Formula, Method, Remark, Shortest P–Rh bond length between adsorbate and surface [angstrom], Internal P-H bond length of the adsorbate [angstrom]
PH₂ adsorbate on Rh(111), rev-vdW-DF2, "some starts fell apart, so it may be short-lived", 2.25, 1.43